First-principles data

We ran r2SCAN meta-GGA on ScRhGe [P6̄2m, #189] and found that its density is 7.44 g/cm³, its energy above competing phases is -64 meV/atom, its cohesive energy is 5.50 eV/atom and its states at Fermi level is 0.33 per eV per atom.
When TeF4 [P212121] is calculated with r2SCAN+rVV10, the bulk modulus is 20 GPa.
We ran r2SCAN+rVV10 on Ba₂Au₁₇ [R3̄m, #166] (nonmagnetic calculation) and found that its shear modulus is 23.8 GPa and its Young's modulus is 67.2 GPa.
When the (101) surface plane of scheelite SrWO₄ [I4₁/a, #88] is calculated with r2SCAN+rVV10, the surface energy is 0.83 J/m2.
When Sn₇RuO₁₆ [R3̄, #148] is calculated with r2SCANh, the volume is 10.8 Å³/atom.
We ran r2SCAN+rVV10 on AgTeSe [P2/c, #13] and found that its shear modulus is 17 GPa and its Young's modulus is 44 GPa.
When Rh₂PtSn₄ [C2/m, #12] is calculated with r2SCAN meta-GGA, the shear modulus is 40 GPa and the Young's modulus is 109 GPa.
We ran r2SCAN meta-GGA on Sc₃Zr₅N₈ [R3̄m, #166] and found that its shear modulus is 173 GPa and its Young's modulus is 420 GPa.
When Ca₃CdSe₄ [P4̄3m, #215] is calculated with r2SCAN+rVV10, the energy of formation is -1.65 eV/atom.
We ran r2SCAN meta-GGA on La₄O₄Se₃ [Amm2, #38] and found that its density-of-states mass of the electrons is 0.80 mₑ, its density-of-states mass of the holes is 3.55 mₑ, its electrons' least distance to the next band, among the states near their edge is 1.24 eV, its electron mass in the lightest direction is 0.10 mₑ, its electron mass in the heaviest direction is 3.30 mₑ and its distance from the electrons' edge to the other spin's is 0.00 eV.
We ran r2SCAN meta-GGA on the (10-11) surface of hexagonal InGaO3 [P63/mmc] and found that its surface energy is 1.42 J/m2.
We ran r2SCAN meta-GGA on the (211) surface plane of Ba₈Ta₇TcO₁₆N₈ [P4mm, #99] (remark: may be polar) and found that its surface energy is 1.37 J/m2.
We ran r2SCAN meta-GGA on ZnRu2O6 [P321] and found that its shear modulus is 110 GPa and its Young's modulus is 285 GPa.
We ran DFT (PBEsol) on the (110) surface plane of Sc₂TiPt₃ [P4/mmm, #123] and found that its work function is 3.76 eV.
When Ba₂SeS [R3̄m, #166] is calculated with HSE06 hybrid DFT, the theoretical band gap is 2.90 eV.
When an interstitial Al atom (Alᵢ) in Zr₄N₅ [C2/m, #12] is calculated with r2SCAN meta-GGA, the change of the cell's net moment with one Al atom added is 0.00 μB.
We ran r2SCAN meta-GGA on the (011) surface plane of CaMg₂Rh [Pnma, #62] and found that its surface energy is 0.81 J/m2.
We ran r2SCAN+rVV10 on BaBrCl [P4/nmm, #129] and found that its volume is 31.6 Å³/atom.
When Ga₁₅Mo₈BO₄₈ [Fmm2, #42] is calculated with r2SCANh, the theoretical band gap is 1.95 eV.
We ran r2SCAN meta-GGA on RhInSb [F4̄3m, #216] and found that its bulk modulus is 113 GPa.
When half-Heusler LiMgP [F4̄3m, #216] is calculated with HSE06 hybrid DFT, the theoretical least direct gap is 3.33 eV.
When TaV [Cmmm, #65] (nonmagnetic calculation) is calculated with r2SCAN meta-GGA, the density is 12.16 g/cm³, the cohesive energy is 6.22 eV/atom and the states at Fermi level is 1.68 per eV per atom.
When the (001) surface plane of K₂WO₄ [I4/mmm, #139] is calculated with r2SCAN meta-GGA, the ionization energy is 4.20 eV.
When AuSc₃O₆ [P1̄, #2] is calculated with HSE06 hybrid DFT, the theoretical band gap is 3.57 eV.
When Y₂MgGa₂ [P4/mbm, #127] is calculated with r2SCAN meta-GGA, the surface energy of the lowest termination of the easiest face is 1.13 J/m².
We ran r2SCAN+rVV10 on the (010) surface plane of KYCdSe₃ [Cmcm, #63] and found that its semilocal electron affinity is 1.11 eV and its semilocal ionisation energy is 3.62 eV.
We ran r2SCAN meta-GGA on a neutral O vacancy (V_O) in Gd₃InO₆ [R3̄, #148] (O-rich) and found that its defect formation energy is 5.51 eV.
When CsGaP [P2₁/c, #14] is calculated with HSE06 hybrid DFT, the theoretical least direct gap is 1.63 eV.
When the (001) surface plane of TaW [Cmmm, #65] is calculated with r2SCAN+rVV10, the surface energy is 3.44 J/m2.
We ran r2SCAN+rVV10 on WAs₂Te₂O₁₀ [C2/c, #15] and found that its volume is 13.3 Å³/atom.
When Ti₆AlC₄ [Cmcm, #63] is calculated with r2SCAN meta-GGA, the energy of the cheapest swap of two unlike atoms is 3.19 eV.
We ran r2SCAN meta-GGA on the (310) surface of Zr2TaSi2 [P4/mbm] and found that its work function is 4.03 eV.